Q: What does PBEsol on rescaled r2SCAN geometries give for cleavage through a sheet of Be on Cu sites in the (111) plane of Cu [Fm-3m] (4.52 Be per nm² or 1 per 4 primitive cells of the plane, neutral cell, cut between atomic planes 2.06 Å apart) (remark: not checked against measurements)?
A: The change in work of separation per Be solute atom vs. the undoped crystal, without surface relaxation is 0.17 eV, the rigid-block cohesive strength estimated at the separation of maximum traction in r2SCAN is 24.3 GPa and the peak traction change Δσ_max/σ_max,0 relative to the pure crystal (estimated at the r²SCAN peak opening) is 2.7 %.